DFT-r2SCAN run on SrCa2GeS4 [Cm] finished: magnetization M = 0.0 μB/atom
DFT-r2SCAN run on LiMnPd2 [Fm-3m] (remark: the magnetic order is undecided) finished: magnetization M = 1.2 μB/atom
DFT-HSE06 run on NaNbN2 [R-3m] finished: magnetization M = 0.0 μB/atom
DFT-r2SCAN run on GdGaAl34N36 [P3m1] (remark: the magnetic order is undecided) finished: magnetization M = 0.1 μB/atom
DFT-r2SCAN run on kesterite CuZn2InS4 finished: magnetization M = 0.0 μB/atom
r²SCAN+rVV10 run on Na4P2S6 [C2/m] finished: magnetization M = 0.0 μB/atom
DFT-r2SCAN run on Hf3Ni6Si8 [P4/mmm] finished: magnetization M = 0.0 μB/atom
r²SCAN+rVV10 run on PdSc2Te2 [I4/mmm] finished: magnetization M = 0.0 μB/atom
DFT-PBEsol run on BaBe13 [Fm-3c] finished: magnetization M = 0.0 μB/atom
DFT-r2SCAN run on Cs3GaCrN4 [Pnna] finished: magnetization M = 0.0 μB/atom
DFT-r2SCAN run on CsSc2S3 [P-3m1] finished: magnetization M = 0.0 μB/atom
r²SCAN+rVV10 run on Ba3Ti2O6Br [P4/nmm] finished: magnetization M = 0.1 μB/atom
DFT-r2SCAN run on Cu3OCl2 [Imm2] finished: magnetization M = 0.2 μB/atom
DFT-r2SCAN run on LiIr3O6 [Pnnm] finished: magnetization M = 0.0 μB/atom
DFT-HSE06 run on LiNbO3-type ZnSnO3 [R3c] finished: magnetization M = 0.0 μB/atom
DFT-r2SCAN run on Sc2Zr6N7 [Fm-3m] finished: magnetization M = 0.0 μB/atom